First-principles data

| Crystal | Symmetry | System | Theory | Remark | Result | experimental value |
|---|---|---|---|---|---|---|
| Mo₃VS₆Se₂ | P3m1 | neutral S(Se) defect (site 1 of 2), 36-atom supercell, elemental reference states | rVV10 | - | formation energy -0.6 eV | - |
| CeNiAlSi₃ | Cmcm | - | HSE06 | - | computed E_gap 0.0 eV | - |
| Pb₇S₅Se₂ | I4/mmm | - | HSE06 | - | computed largest Eg near the Fermi energy 0.831 eV; computed energy separation between the highest filled and lowest empty states 0.831 eV | - |
| Fe₅Pd | P2/m | - | HSE06 | - | computed E_gap 0.0 eV | - |
| In7As5Sb2 | I-4m2 | neutral In vacancy (site 3 of 4), 28-atom cell, from the pure elements | PBEsol | - | formation energy 2.2 eV | - |
| Nb₃Se₄ | P6₃/m | - | r²SCAN+rVV10 | - | near-Fermi-level density of states (DOS, window half-width ≈ 0.4 eV) 0.427 states/eV per atom | - |
| Zr₄ZnGaC₂ | P-6m2 | Nb(Zr) defect (site 1 of 2), 1 out of 16 | HSE06 | - | substitution energy E_sub 0.1 eV | - |
| TiPt₂Cu | P4/mmm | Zn(Cu) defect, 1 out of 8 | r²SCAN | - | lattice parameter a 3.247 Å; length of lattice vector c 5.518 Å; mean distance between the dopant and its 10 nearest neighbours 2.695 Å; ΔV_atom/V_atom 0.420 % | - |
| BaMn2PAs | I4mm | - | HSE06 | - | net spin moment 1.4 μ_B/atom | - |
| Al₇P₆As | Imm2 | neutral Va(Al) defect (site 2 of 4), supercell of 28 atoms | PBEsol+D3(BJ) | doubtful: the moment doesn't fit the electron count, so bands are partly filled on this k-mesh | total magnetization of the cell 1.15 Bohr magnetons; largest single-site spin moment (m_max) 0.140 Bohr magnetons | - |
| InBiO₂ | P6₃/mmc | (10-10) facet, film thickness 5.8 Å | r²SCAN | - | average nearest-neighbor distance 2.185 Å; z_max − z_min of the slab's atomic positions 4.602 Å; smallest interatomic separation 2.101 Å | - |
| Y₄Sc₃GaC₄O₄ | Pm | - | r²SCAN | - | volume 15 Å³/atom | - |
| Al₆PAsSb₄ | P1 | neutral Al(P) defect, 48-atom supercell, elemental reference states | PBEsol | doubtful | formation energy 3.1 eV | - |
| Si | C2/m | (100) facet, 12.0 Å layer with hydrogen surface passivation | rVV10 | - | ionization energy 4.8 eV | - |
| WP2 | Cmc21 | Ag substituting for W, 25% Ag | HSE12s | doubtful: the average over energy may be far from the value at the Fermi level itself, and can even change the other way | near-Fermi-level density of states (DOS, window half-width ≈ 0.4 eV) 0.204 states/eV per atom | - |
| TlCdInBr₆ | P312 | (11-20) facet, film thickness 10.5 Å | HISS | - | electron affinity 3.6 eV | - |
| Ti₄NiGaN₂ | P-6m2 | - | PBEsol | - | bulk modulus B0 184 GPa | - |
| In₆TeS₂Se₃ | - | two-dimensional structure | r²SCAN | doubtful | ionization energy 6.0 eV | - |
| Sr₂Rh₃CuGa₄ | P-4m2 | - | r²SCAN | - | near-Fermi-level density of states (DOS, window half-width ≈ 0.4 eV) 0.488 states/eV per atom | - |
| Ba₂IrO₆ | Fm-3m | (110) facet, film thickness 5.7 Å | r²SCAN | - | average nearest-neighbor distance 2.044 Å; z_max − z_min of the slab's atomic positions 5.196 Å; smallest interatomic separation 1.798 Å | - |
| Ru₃RhAl₄ | P4/mmm | Cd(Al) defect (next to 4 Rh and 4 Ru), 1 out of 16 | rVV10 | - | substitution energy E_sub 2.7 eV | - |
| ScTi15In4C8P4 | P3m1 | - | r²SCAN+SOC | - | near-Fermi-level density of states (DOS, window half-width ≈ 0.4 eV) 0.468 states/eV per atom | - |
| H4FeO2Br2 | C2/m | - | r²SCAN+rVV10 | - | largest single-site spin moment (m_max) 3.482 Bohr magnetons | - |
| stannite Cu₂CdGeS₄ | - | - | r²SCAN | - | density ρ 4.620 g/cc; average nearest-neighbor distance 2.300 Å; lattice parameter a 5.499 Å; length of lattice vector c 10.47 Å; average distance d_avg from S to the 4 nearest atoms 2.350 Å | Cu2CdGeS4 (orthorhombic, Pmn21): density 4.6 g/cm³ (from X-ray cell) |
| Mg₂Ga₂S₅ | P-3m1 | two-dimensional structure, thickness of 2 layers | LDA | - | ionization energy 5.6 eV | - |
| famatinite-type InGa3P4 | I-42m | neutral P-on-Ga antisite (site 1 of 2), 32-atom cell, from the pure elements | r²SCAN | - | formation energy 3.0 eV | - |
| Al₅NAs₄ | Cm | neutral Va(Al) defect (site 5 of 5), 50-atom supercell, elemental reference states | HSE06 | doubtful: it includes the strain energy of another functional's geometry | formation energy 3.0 eV | - |
| LuCrO4 | I41/amd | - | r²SCAN | - | near-Fermi-level density of states (DOS, window half-width ≈ 0.4 eV) 0.335 states/eV per atom; spin polarization near the Fermi level 99.85 %; largest single-site spin moment (m_max) 0.877 Bohr magnetons | - |
| Ba₃EuH₄Cl₄ | I4mm | - | HSE06 | - | net spin moment 0.6 μ_B/atom | - |
| Sb₄As₂SeS₂ | C2/m | - | PBEsol | - | near-Fermi-level density of states (DOS, window half-width ≈ 0.4 eV) 0.207 states/eV per atom | - |
| UOSe | P4/nmm | (100) facet, film thickness 5.7 Å | MS0 | - | largest single-site spin moment (m_max) 2.143 Bohr magnetons | - |
| RuCo | R-3m | - | PBEsol | - | near-Fermi-level density of states (DOS, window half-width ≈ 0.4 eV) 1.374 states/eV per atom; spin polarization near the Fermi level -10.83 %; largest single-site spin moment (m_max) 1.504 Bohr magnetons | - |